Calculated properties

Q: What does DFT (PBEsol) give for orthorhombic GeNi (biaxial ε$_∥$ = +2%, (001) plane)?
A: The DOS near E$_F$ (about ±0.2 eV) is 0.281 states/eV per atom, the elastic strain energy is 7.233 meV atom⁻¹ and the average in-plane stress (tensile positive) is 4.307 GPa.

Task: estimate the WC result for CHf$_3$N$_3$V (Amm2, #38) (in the Ti$_3$VCN$_3$ lattice).
Answer: DOS near E$_F$ (about ±0.2 eV) 0.341 states/eV per atom

Q: What does DFT (PBE) give for AuZn$_2$ (Fm$\bar{3}$m, #225) (in the AuAl$_2$ lattice)?
A: The DOS near E$_F$ (about ±0.2 eV) is 0.367 states/eV per atom and the average Fermi velocity is 11.17 10⁵ m/s.

Q: What does WC give for Ge$_3$Ni$_4$Si (Pm, #6) (+1.2% shear, axes [001] and [100])?
A: The DOS near E$_F$ (about ±0.2 eV) is 0.284 states/eV per atom.

Q: What does DFT-LDA give for PdReS$_2$Se$_2$ (P3m1, #156)?
A: The DOS near E$_F$ (about ±0.2 eV) is 0.669 states/eV per atom, the electron spin polarization in an energy window around E$_F$ is 49.63 % and the highest spin moment of any atom is 0.614 μ_B.

Task: estimate the GFN1-xTB (tight binding) result for CoMo$_2$S$_4$ (C2/m, #12) (biaxial ε$_∥$ = +1%, (001) plane).
Answer: DOS near E$_F$ (about ±0.2 eV) 0.806 states/eV per atom, elastic strain energy 1.886 meV atom⁻¹ and average in-plane stress (tensile positive) 1.289 GPa

Q: What does SCAN give for TaW$_7$ (C2/m, #12)?
A: The DOS near E$_F$ (about ±0.2 eV) is 0.374 states/eV per atom.

Q: What does revPBE give for ZrTiN2 (P4/mmm)?
A: The DOS near E$_F$ (about ±0.2 eV) is 0.406 states/eV per atom and the average Fermi velocity is 7.467 10⁵ m/s.

Q: What does rev-vdW-DF2 give for CMo$_2$Nb$_2$O$_3$ (P3m1, #156)?
A: The DOS near E$_F$ (about ±0.2 eV) is 0.587 states/eV per atom.

Q: What does DFT (PBEsol) give for Ni2In3 (P-3m1)?
A: The DOS near E$_F$ (about ±0.2 eV) is 0.325 states/eV per atom, the free-carrier plasma energy averaged over all directions is 5.175 eV, the ab-plane unscreened plasma frequency is 5.532 eV, the bare c-axis plasma frequency ω$_p$,c is 4.374 eV, the mean ρ$_0$ × λ over crystal directions is 14.08 10⁻¹⁶ Ω m² and the (ρλ)_ab is 12.55 10⁻¹⁶ Ω m².

Task: estimate the PBE+D3(BJ) result for rhombohedral Sb (R-3m) (+1% biaxial strain in the (0001) plane) (remark: doubtful).
Answer: DOS near E$_F$ (about ±0.2 eV) 0.070 states/eV per atom

Task: estimate the DFT (PBE) result for SnSi3C2Ge2 (Cm) (+1% biaxial strain in the (010) plane).
Answer: DOS near E$_F$ (about ±0.2 eV) 0.256 states/eV per atom, elastic strain energy 1.616 meV atom⁻¹ and average in-plane stress (tensile positive) 1.657 GPa